DFT results

At the r2SCAN meta-GGA level, Al on Si's site next to Pt on Si's site in diamond cubic Si (space group Fd-3m) (in its lowest form at each charge) (remark: the spin is unsure) shows a V_rel (q = -1, E_F = VBM) of 2.2 Å3, a relaxation volume in charge state -1 with the Fermi level at the conduction band minimum of 5.1 Å3, a minimum dE_f/dε over defect orientations for biaxial tensile strain in the (001) plane, q = -1, E_F at the VBM of -92 meV/%, a maximum dE_f/dε over defect orientations for biaxial tensile strain in the (001) plane, q = -1, E_F at the VBM of 20 meV/%, a lowest slope of formation energy vs. tensile strain among defect orientations, uniaxial stress along [110], charge -1, Fermi level at the valence band maximum of -138 meV/% and a formation energy change per unit tensile strain under [110] uniaxial stress, highest value over orientations, q = -1, E_F at the valence band maximum of 52 meV/%.

According to r2SCAN meta-GGA, the V_Ta–C complex in Ta5N6 (space group P63/mcm, no. 193) (the lowest of the inequivalent Ta sites, C next to 1 N, host N/Ta displaced off the lattice sites) (remark: the real crystal is probably full of vacancies, unlike this ideal one; rough, from a coarse k-mesh) has a V_rel of 5.8 Å3.

At the r2SCAN meta-GGA level, an aluminum–yttrium defect pair (Al_Hf–Y_Hf) in ferroelectric orthorhombic hafnium dioxide (lowest-energy configuration for each charge state) (remark: not checked against measurements) shows a V_rel (q = -2, E_F = VBM) of 5.1 Å3, a relaxation volume in charge state -2 with the Fermi level at the conduction band minimum of 1.5 Å3, a rate of change of the formation energy with equibiaxial tensile strain in (001), charge -2, Fermi level at the top of the valence band of -52 meV/% and a formation energy change per unit tensile strain under [100] uniaxial stress, q = -2, E_F at the valence band maximum of 8 meV/%.

According to HSE06 hybrid DFT, a hafnium–yttrium defect pair (Hf_Al–Y_Al) in AlN (aluminium nitride) (lowest-energy configuration for each charge state) (remark: not checked against measurements) has a V_rel (q = 0) of 22.2 Å3, a slope of the defect formation energy versus biaxial strain in the (001) plane (tensile positive) for charge state 0 of -484 meV/%, a strain derivative of the defect formation energy for uniaxial stress along [100] (tensile strain positive), charge state 0, minimum over defect orientations of -184 meV/% and a rate of change of the formation energy with uniaxial-stress tensile strain along [100], q = 0, highest value over orientations of -159 meV/%.

According to r2SCAN meta-GGA, an aluminum–beryllium defect pair (Al_Si–Be_Si) in 4H-carborundum (space group P63mc, no. 186) (lowest-energy configuration for each charge state) (remark: the spin is unsure; not checked against measurements) has a V_rel (q = 0) of 2.5 Å3, a slope of the defect formation energy versus biaxial strain in the (001) plane (tensile positive) for charge state 0 of -19 meV/%, a strain derivative of the defect formation energy for uniaxial stress along [100] (tensile strain positive), charge state 0, minimum over defect orientations of -45 meV/% and a rate of change of the formation energy with uniaxial-stress tensile strain along [100], q = 0, highest value over orientations of 11 meV/%.

At the DD-r2SCAN level, N on O's site next to Sn on In's site in bixbyite In2O3 (space group Ia-3) (in its lowest form at each charge) (remark: not checked against measurements) shows a V_rel (q = 0) of -0.3 Å3, a minimum dE_f/dε over defect orientations for biaxial tensile strain in the (001) plane, charge state 0 of 2 meV/%, a maximum dE_f/dε over defect orientations for biaxial tensile strain in the (001) plane, charge state 0 of 5 meV/%, a strain derivative of the defect formation energy for uniaxial stress along [110] (tensile strain positive), charge state 0, minimum over defect orientations of -6 meV/% and a rate of change of the formation energy with uniaxial-stress tensile strain along [110], q = 0, highest value over orientations of 7 meV/%.

According to r2SCAN meta-GGA, Pt on Ga's site in zinc-blende GaAs (space group F-43m) (in its lowest form at each charge) (remark: the spin is unsure) has a V_rel (q = +1, E_F = VBM) of -0.3 Å3, a relaxation volume in charge state +1 with the Fermi level at the conduction band minimum of 17.5 Å3, a minimum dE_f/dε over defect orientations for biaxial tensile strain in the (001) plane, q = +1, E_F at the VBM of -57 meV/%, a maximum dE_f/dε over defect orientations for biaxial tensile strain in the (001) plane, q = +1, E_F at the VBM of 117 meV/%, a lowest slope of formation energy vs. tensile strain among defect orientations, uniaxial stress along [110], charge +1, Fermi level at the valence band maximum of -28 meV/% and a formation energy change per unit tensile strain under [110] uniaxial stress, highest value over orientations, q = +1, E_F at the valence band maximum of 58 meV/%.

According to r2SCAN meta-GGA, the V_N–Ar complex in TaN (tantalum(III) nitride) (space group P-62m, no. 189) (5 Ta and 4 N around the argon atom) (remark: rough, from a coarse k-mesh) has a V_rel of 13.0 Å3.

According to DD-r2SCAN, a sulfur–vacancy defect pair (S_P–Vac_In) in InP (indium monophosphide) (lowest-energy configuration for each charge state) has a V_rel (q = -2, E_F = VBM) of -18.3 Å3, a relaxation volume in charge state -2 with the Fermi level at the conduction band minimum of -46.4 Å3, a rate of change of the formation energy with equibiaxial tensile strain in (001), charge -2, Fermi level at the top of the valence band of 74 meV/%, a lowest slope of formation energy vs. tensile strain among defect orientations, uniaxial stress along [110], charge -2, Fermi level at the valence band maximum of 33 meV/% and a formation energy change per unit tensile strain under [110] uniaxial stress, highest value over orientations, q = -2, E_F at the valence band maximum of 41 meV/%.

At the HSE06 hybrid DFT level, an arsenic–phosphorus defect pair (As_N–P_N) in GaN (gallium mononitride) (lowest-energy configuration for each charge state) (remark: not checked against measurements) shows a V_rel (q = +1, E_F = VBM) of 30.7 Å3, a relaxation volume in charge state +1 with the Fermi level at the conduction band minimum of 36.8 Å3, a rate of change of the formation energy with equibiaxial tensile strain in (001), charge +1, Fermi level at the top of the valence band of -514 meV/%, a lowest slope of formation energy vs. tensile strain among defect orientations, uniaxial stress along [100], charge +1, Fermi level at the valence band maximum of -219 meV/% and a formation energy change per unit tensile strain under [100] uniaxial stress, highest value over orientations, q = +1, E_F at the valence band maximum of -88 meV/%.

According to HSE06 hybrid DFT, Sb on Ge's site next to a vacancy of O in rutile GeO2 (space group P42/mnm) (in its lowest form at each charge) (remark: not checked against measurements) has a V_rel (q = +1, E_F = VBM) of 7.4 Å3, a relaxation volume in charge state +1 with the Fermi level at the conduction band minimum of 15.8 Å3, a rate of change of the formation energy with equibiaxial tensile strain in (001), charge +1, Fermi level at the top of the valence band of -177 meV/% and a formation energy change per unit tensile strain under [100] uniaxial stress, q = +1, E_F at the valence band maximum of -49 meV/%.

At the DD-r2SCAN level, an indium–gallium defect pair (In_Ga–Ga_i) in monoclinic gallia (lowest-energy configuration for each charge state) (remark: not checked against measurements) shows a V_rel (q = +3, E_F = VBM) of 18.3 Å3, a relaxation volume in charge state +3 with the Fermi level at the conduction band minimum of 39.9 Å3, a rate of change of the formation energy with equibiaxial tensile strain in (001), charge +3, Fermi level at the top of the valence band of -165 meV/% and a formation energy change per unit tensile strain under [100] uniaxial stress, q = +3, E_F at the valence band maximum of -79 meV/%.